Simulation summary

Formula, Case, Theory, Remark, I_IR per cell (E ⊥ surface) [km/mol]
clean low-quartz SiO2(0001) terminated by siloxane bridges, "band of the rock of CH3 bonded to N (the 2nd highest in wavenumber of 4 such; one mode per cell) at the reacting site after the step SiMe3(NMe2) → SiMe3* + NMe2*, simulation cell of 1.4 nm²", rev-vdW-DF2, not checked against measurements; the product may have lower forms, 0.7